Computed values

[r2SCAN] TiSi2O6 (C2/c, no. 15): Debye mean of the sound speeds = 5.25 km/s, highest sound speed in any direction = 8.69 km/s, lowest sound speed in any direction = 4.30 km/s, acoustic impedance of a polycrystal = 25.8 MRayl, least lattice thermal conductivity at 300 K by Cahill's model = 1.42 W/(m K)
[r2SCAN] WSc2Ba3O9 (P-3m1, no. 164): energy of formation = -3.33 eV/atom
[r²SCAN with the gap of VASP's r²SCAN, with independent particles] Ru2Gd2O7 (Fd-3m, no. 227), gap: own, wavelength: 365, period: 100, width: 30, height: 150: film's refractive index n at 365 nm = 2.65, film's extinction coefficient k at 365 nm = 1.06
[r2SCAN] Y2NiAlGe5 (Amm2): volume = 19.2 Å³/atom
[r²SCAN+rVV10] Bi2OS2 (P4/nmm), (001) surface: ionization energy = 5.13 eV
[r2SCAN] ThLa2Se5 (Pnma, no. 62): net moment = 0.00 μB/atom
[r²SCAN, with independent particles] Zr3Ni4As4 (Pm), gap: HSE06: thickness for an optical density of 3 at 193 nm = 52 nm, film's refractive index n at 193 nm = 2.03, film's extinction coefficient k at 193 nm = 2.03
[Meep, on r²SCAN with the gap of HSE06] ZnCd2MgTe4 (I-4, no. 82), gap: HSE06, wavelength: 248, period: 100, width: 30, height: 250 (remark: a lower bound): wire-grid extinction ratio at 248 nm = 62.9 dB
[AMSET without the carriers' screening of phonons (r²SCAN's bands fitted to HSE06's, with spin-orbit coupling)] BeSiP2 (I-42d, no. 122): share of polar phonons in the pure crystal's scattering of holes at 600 K = 75 %, ratio of the best axis's peak power factor with holes at 600 K by AMSET to the worst axis's at that doping = 1.0, peak power factor with holes at 600 K by AMSET along the best axis = 62.5 μW/(cm K²), conductivity with 10¹⁹ holes per cm³ at 600 K by AMSET = 93 S/cm, mobility with 10¹⁹ holes per cm³ at 600 K by AMSET = 58 cm²/(V s)
[HSE06] HfTe4 (P4/mcc, no. 124): free path beyond which half of the heat is carried at 300 K by the Boltzmann equation in HSE06 = 48.8 nm, share of the heat-carrying phonons' scattering that is by four-phonon collisions at 300 K by the Boltzmann equation in HSE06 = 2.8 %
[ensemble Monte Carlo (on r²SCAN's valleys corrected by HSE06)] CuLuO2 (R-3m, no. 166) (remark: with imaginary phonons left out): drift velocity of electrons at 300 kV/cm = 0.87 10⁷ cm/s
[Boltzmann equation in PBEsol] wurtzite LaN (P63mc, no. 186), temperature: 300: mean lattice thermal conductivity at 300 K by the Boltzmann equation in PBEsol = 24.52 W/(m K), lattice thermal conductivity in its worst direction at 300 K by the Boltzmann equation in PBEsol = 21.98 W/(m K), ratio of the best direction's lattice thermal conductivity to the worst's at 300 K by the Boltzmann equation in PBEsol = 1.35, mean width of the phonons, as a share of their frequency, at 300 K by the Boltzmann equation in PBEsol = 1.71 %, share of the lattice thermal conductivity that is tunnelling between modes at 300 K by the Boltzmann equation in PBEsol = 0.36 %
[phonons alone in r²SCAN, at 300 K] Zn8Ni4La (I4/mmm, no. 139): mean free path of electrons at 300 K in r2SCAN = 4.5 nm
[r²SCAN+rVV10] Ga2BaAs2 (P21/c, no. 14): density = 5.56 g/cm³, energy above competing phases = -30 meV/atom, cohesive energy = 3.70 eV/atom; vs expt.: Ga2BaAs2 (phase not stated): density 5.53 g/cm³ (200 K, calculated from X-ray cell)
[r2SCAN] CaC2 (I4/mmm, no. 139): calculated least direct gap = 2.72 eV
[r2SCAN] PtSe (P42/mmc, no. 131): net moment = 0.00 μB/atom
[HSE06] VGaO4 (Cmcm, no. 63): calculated least direct gap = 4.84 eV
[Boltzmann equation in r²SCAN] PdLaSiH (P4/nmm, no. 129) (remark: without scattering by electrons; metallic, and in good metals electrons carry most of the heat; the lattice part leaves out scattering by electrons, so may be too high): ratio of the lattice thermal conductivity in r2SCAN at 300 K in the best direction to that in the worst = 1.58, lattice thermal conductivity in r2SCAN at 300 K in the worst direction = 6.66 W/(m K), mean lattice thermal conductivity at 300 K by the Boltzmann equation in r2SCAN = 9.24 W/(m K)
[r²SCAN+U] CuZn2TeO6 (Ibca): density = 6.28 g/cm³, energy above competing phases = 27 meV/atom
[HSE06] TaMnCu6Se8 (F-43m, no. 216): calculated band gap = 0.55 eV
[Boltzmann equation in r²SCAN+rVV10] Cd2TeS (P3m1, no. 156): share of the lattice thermal conductivity that is tunnelling between modes at 300 K by the Boltzmann equation in r2SCAN = 1.29 %, ratio of the best direction's lattice thermal conductivity to the worst's at 300 K by the Boltzmann equation in r2SCAN = 1.32, lattice thermal conductivity in its worst direction at 300 K by the Boltzmann equation in r2SCAN = 3.06 W/(m K), mean width of the phonons, as a share of their frequency, at 300 K by the Boltzmann equation in r2SCAN = 2.39 %, mean lattice thermal conductivity in r2SCAN with dispersion forces at 300 K = 3.72 W/(m K)
[r2SCAN] In2CuSm (Cmcm, no. 63), (0 1 0) surface: surface energy = 0.87 J/m2
[r2SCAN] Si2Se (Cmcm), (113) surface (remark: perhaps lowered by a distortion): surface energy = 0.49 J/m2
[HSE06] Bi2SrSe4 (R-3m, no. 166): calculated least direct gap = 1.10 eV